According to MACE-MPA-0 (machine-learned potential), IrPtNi2Al4 (I4mm, no. 107) has an isotropic shear modulus μ (Hill approximation) of 49.80 GPa, a VRH-averaged elastic modulus E of 137.4 GPa, a C11 of 289.0 GPa, a C12 of 102.7 GPa, a C13 of 181.9 GPa and a C33 of 196.8 GPa.
According to r2SCAN, v_Si^{×} in Ca2PtSi (R3m, no. 160) (28-atom simulation cell) has a near-Fermi-level density of states (DOS, window half-width ≈ 0.4 eV) of 0.613 states/eV per atom.
At the PBEsol level, LaYSc2O6 (Pmn21, no. 31) shows a cell volume per atom of 12.6 Å³/atom.
At the HSE06 level, Cu substituting for Pt in CaPt2O4 (P42/mmc) (1 in 8) shows a near-Fermi-level density of states (DOS, window half-width ≈ 0.4 eV) of 0.338 states/eV per atom.
At the WC level, v_Sr^{×} in SrPdF6 (R-3, no. 148) (32-atom simulation cell) shows a net magnetic moment of the simulation cell (spin only) of 2 Bohr magnetons and a largest atomic spin magnetic moment of 0.248 Bohr magnetons.
At the HSE06 level, Na3Ag2AuC6 (C2/m, no. 12) shows a calculated band-gap energy of 2.09 eV.
According to r2SCAN, CaCu4Zn4(100) (I4/m, no. 87) (8.2 Å thick) (remark: doubtful: the cells may differ in a second way, such as a distortion that only some of them made, so their differences needn't come from the stated change) has a work function Φ of 3.77 eV.
At the PBEsol level, Ag substituting for Zn in LiNbO3-type ZnTiO3 (R3c) (7.14% Ag) shows a calculated largest spacing between adjacent energy levels near the Fermi level of 2.193 eV and a calculated E_gap (HOMO-LUMO) of 0.000 eV. In experiments on undoped ZnTiO3 (R-3), the band gap is 3.1 eV.